We ran r2SCAN on vanadium impurity atoms dissolved in CTi (space group Fm-3m) (Δμi ≤ 0 and vacancy E_f ≥ 0 as the only bounds on the rich limits, no limits from other compounds) (remark: not checked against measurements) and found that its equilibrium activation energy of diffusion as an interstitial, from its most stable site (Ti-rich) is 8.14 eV and its equilibrium activation energy of diffusion as an interstitial, from its most stable site (C-rich) is 8.94 eV.
We ran LAK on r2SCAN geometries on substitutionally Sb-doped Zn2SnO4 (P4122) (6.25% of Zn sites, 1.5×10²¹ cm⁻³) (periodically repeated neutral dopants, site with 4 O neighbors and point symmetry 2, r2SCAN lattice constants of the pristine host, no SOC) (remark: not checked against measurements) and found that its shift on doping of the lowest level into which the valence band edge splits is -0.162 eV, its spectral weight of the lowest level into which the valence band edge splits is 24 %, its shift on doping of the second-lowest level into which the valence band edge splits is -0.065 eV, its spectral weight of the second-lowest level into which the valence band edge splits is 10 %, its shift on doping of the third-lowest level into which the valence band edge splits is 0.001 eV and its spectral weight of the third-lowest level into which the valence band edge splits is 58 %.
We ran r2SCAN on tetragonal (P42/nmc) ZrO2 co-doped with 6.25 at.% Mg and 12.5 at.% Ta (cation basis) (0 GPa, Zr26Ta4Mg2O64 quasirandom supercell, single configuration) (remark: not checked against measurements; the tetragonal cell is distorted, and is tetragonal only on average) and found that its mean optical permittivity is 5.03.
When a Ti atom (in C11H18OTi; bonded to O and 5 C, and to 2 O of the surface) of the adsorbed product of the step O-H* + O-Ti(C5Me5)(OMe)2* → (O)2Ti(C5Me5)(OMe)* + MeOH (earlier: Ti(C5Me5)(OMe)3 binds at O-H and loses OMe as MeOH) on hydroxylated anatase TiO2 (001) facet with 4.7 singly coordinated OH groups per nm² (surface coverage 0.78 nm⁻²) is calculated with r2SCAN+rVV10 (remark: the real surface's full reconstruction is left out; the product may have lower forms), the bond length Ti-O is 1.77 Å, the shortest bond length Ti-C is 2.33 Å, the longest bond length Ti-C is 2.45 Å, the bond length Ti-O (to the surface) is 1.91 Å and the height above the adsorbate-free surface's top heavy atom is 1.1 Å.
We ran PBEsol ΔSCF on r2SCAN+rVV10 geometries on an F atom (bonded to C; F-C 1.31 Å; one of 2 alike) of intact adsorbed hexafluorobutadiene on bare MgO (100) substrate (surface coverage 0.71 nm⁻²) (remark: not checked against measurements; at best metastable, as a reacted form is lower) and found that its core-level F 1s binding-energy shift (relative to F bonded to C in gaseous C4F6, F-C 1.31 Å) is -1.99 eV.
We ran r2SCAN+rVV10 on rock salt Al0.67Sc0.33N with Mg on 8.33% of the cation sites and Si on 8.33% of the cation sites (stress-free, one quasi-random Al24Sc16Si4Mg4N48 cell) and found that its volume per cation site is 18.81 Å³.
We ran transition-state theory on RPBE with PBEsol's prefactor on an isolated Ag atom adsorbed at the B-type ledge of Pd(111) (triangular microfacet geometry) (remark: the same calculation in r2SCAN+rVV10 missed its lab check on barriers; the slab's magnetism may be an artefact) and found that its rate per path of descending the step by a hop (25 °C) is 330000 s⁻¹, its rate per path of descending the step by a hop (100 °C) is 7.3e+06 s⁻¹, its rate per path of descending the step by a hop (250 °C) is 2.4e+08 s⁻¹ and its rate per path of descending the step by a hop (400 °C) is 1.7e+09 s⁻¹.
When Co(CH2CHCH2)(CO)3* → Co(CH2CHCH)(CO)3* + H* on CoSi2(111), Si-terminated, 5.4 CH3 nm⁻² precoverage (in-plane cell area 1.49 nm²) is calculated with RPBE//rev-vdW-DF2 (remark: the surface itself rearranges; any barrier to entering the layer is left out), the energy of the transition state relative to the gas-phase reactant is 1.87 eV.
We ran r2SCAN on a Si dangling bond (backed by two C and one N) with added NH2 near the interface of nitrided SiO2 on 4H-SiC(11-20) (0.7 Å into the 4H-SiC from interface 1) (remark: one site in one model; the site was built around H, so may be tight; a lower structure may be missing; its depth differs with its charge; not checked against measurements) and found that its passivation reaction energy (negative if exothermic) exchanging atoms with N2 molecules and H2 molecules (Fermi level at mid-gap of 4H-SiC) is -3.06 eV and its passivation reaction energy (negative if exothermic) from NH3, releasing 1/2 H2 (Fermi level at mid-gap of 4H-SiC) is -2.07 eV.
When Cu randomly substituted for Zr in NZr (space group Fm-3m) (defect-to-lattice-site ratio 2.9:100, corresponding to 6% of the zirconium positions) is calculated with LDA on PBEsol geometries, the density of states at the Fermi level is 0.31 states/(eV atom).
We ran r2SCAN on As substituting for Si at the (103)[010] symmetric tilt grain boundary in C11b WSi2 (one solute atom per 1.00 nm²) (remark: not checked against measurements) and found that its segregation energy from a substitutional site in bulk WSi2 (negative if bound) (most stable site) is -0.26 eV.
When the reaction O-H* + O-Ti(OiPr)3* → (O)2Ti(OiPr)2* + iPrOH (later ligand exchange; following O-H* + Ti(OiPr)4 → O-Ti(OiPr)3* + iPrOH; the grafted Ti is bonded to two O and one OH of the surface) on OH-covered a-Ta2O5 with 4.7 OH nm⁻² (A = 1.27 nm² per surface cell) is calculated with RPBE//r2SCAN+rVV10 (remark: r2SCAN+rVV10 missed its lab check on barriers; one patch of a glass that a learned potential made), the activation barrier (from the start of the path) is 0.28 eV and the reverse barrier (from the adsorbed products) is 0.20 eV.
We ran r2SCAN on an O atom (bonded to 2 In and 1 Ga at 1.89 to 2.20 Å) in amorphous In-Ga oxide (In:Ga = 3:1) (defect-free, quenched sample 8) (remark: such values missed their lab check; a learned potential made the glass) and found that its quadrupole coupling C_Q of ¹⁷O is 4.87 MHz and its field-gradient asymmetry η is 0.70.
When the phosphorus–vacancy complex (P_Si–V_O) in zircon (O4SiZr) (charge -3, atom: Zr with 7 O at 2.18 to 2.51 Å and 1 P at 2.40 Å, 2.4 Å from the defect) is calculated with r2SCAN ΔSCF (remark: such values missed their lab check, which had only other elements), the core-level Zr 3d binding-energy shift (relative to the perfect crystal) is -2.75 eV, the initial-state part of the Zr 3d shift (relative to the perfect crystal) is -1.91 eV and the final-state (screening) part of the Zr 3d shift (relative to the perfect crystal) is -0.84 eV.
We ran r2SCAN+rVV10 on perovskite BaTiO3 with 1 In for Ti and 1 Ta for Ti in 8 formula units (lowest arrangement found, stress-free, space group Cm) (remark: not checked against measurements) and found that its mean bond length of In is 2.139 Å, its shortest bond of In is 2.134 Å, its effective coordination number of In is 6, its largest displacement of In from its ideal site is 0.04 Å and its largest displacement of O from its ideal site is 0.14 Å.
We ran rev-vdW-DF2//r2SCAN+rVV10 on ZnEt2 adsorbed on hydroxylated monoclinic ZrO2(001), with 7.5 bridging OH per nm² (coverage 0.93 per nm², intact) (remark: not checked against measurements) and found that its adsorption energy (negative if bound) is -0.80 eV.